* BaSrF2Cl2 [Imma]: PBE+D3 hole effective mass mh* harmonically averaged over directions 1.467 m₀, ΔE_mix vs. P4/nmm SrFCl and P4/nmm BaFCl 13.50 meV per atom
* (001)-oriented rutile-type VF2 surface, 8.2-Å-thick slab: PBE work function Φ 2.54 eV
* CuSn4 intermetallic [Ccce, no. 68], (110) facet, 8.3-Å-thick slab: PBEsol (remark: doubtful) electronic density of states near the Fermi level (within about 0.2 eV) 0.402 states/eV per atom
* indium gallium telluride InGaTe2 [P6_3mc, no. 186], 2D sheet, 2-layer slab: optB86b-vdW (remark: doubtful) CBM depth below vacuum 4.22 eV
* nickel platinum palladium silicide NiPt2Pd3Si3 [Amm2, no. 38]: PET-OMat-S (machine-learned potential) speed of sound (shear waves, polycrystal) 1.667 km/s, θD^el 233.5 K
* Au, thin film exposing the (111) face, thickness of about 12 Å, with substitution of the outermost Au by Ni: r2SCAN electronic density of states near the Fermi level (within about 0.2 eV) 0.494 states/eV per atom, spin polarisation in the vicinity of the Fermi level -44.86 %, largest on-site spin moment 0.944 Bohr magnetons
* Pt4Ni4Ge3Si5 [Pm, no. 6]: PBEsol formation energy -0.56 eV/atom
* skutterudite IrSb3, palladium-on-iridium substitution (PdIr), 1/8 substitution: PBEsol calculated gap between the highest occupied and lowest unoccupied levels 0.000 eV
* copper indium selenide CuInSe2 [P3m1, no. 156], neutral antisite copper on the indium sublattice (CuIn), supercell size: 36 atoms: PBE calculated gap between the highest occupied and lowest unoccupied levels 0.000 eV
* TiGeSi [Imm2]: PBE electronic density of states near the Fermi level (within about 0.4 eV) 0.565 states/eV per atom
* (11-20)-oriented WC-type NbN surface, 7.4-Å-thick slab: LDA (remark: doubtful: it includes the strain energy of another functional's geometry) surface energy γ 3.33 J m-2
* Na2GeO3 [Cmc2_1, no. 36], antimony-on-germanium substitution (SbGe), 1/6 substitution: PBEsol cell parameter a 11.00 Å, cell parameter along the b axis 6.356 Å, unit-cell parameter c 4.910 Å, average distance from the dopant site to its 4 nearest neighbors 1.993 Å, change in cell volume per atom 2.549 %